First-principles data

AlOF [Pmmn, #59]; r²SCAN+rVV10; volume 10 Å³/atom
ScNaSe₂ [R3̄m, #166]; r²SCAN; volume 23 Å³/atom
Pd₃SrCsSb₃ [C2/m, #12]; r²SCAN; volume 27 Å³/atom
AlGa₂Ni₃ [Cmcm, #63]; r²SCAN; volume 12 Å³/atom